Simulation summary

Formula	Symmetry	Functional	Formation enthalpy [eV per atom]
RbLaMg7As6	R3	DFT (r2SCAN)	-0.9
NiFe2Se3	Pmmn, orthorhombic	DFT (PBEsol)	-0.3